{"compound": "amorphous InGaZnO₄ cooled from the melt at 270 K/ps", "system": "Ga atom (bonded to 4 O; 3.11 Å from the defect) at an O vacancy holding one H (charge +1; as H on metal; the missing O was bonded to 1 In and 2 Zn; nearest metals Zn at 1.8 Å, In at 2.2 Å, Zn at 2.3 Å, In at 2.8 Å and Ga at 3.1 Å)", "method": "r2SCAN", "remark": "not checked against measurements; a learned potential made the glass; includes a lasting rearrangement of the glass; without the cell's charged background, about 0.2 eV higher per unit of positive charge; with the core hole its sign may differ", "initial-state Ga 1s core-level binding energy shift relative to the Ga average in the defect-free film [eV]": 0.01, "initial-state Ga 1s core-level binding energy shift relative to the same atom in the defect-free structure [eV]": 0.51}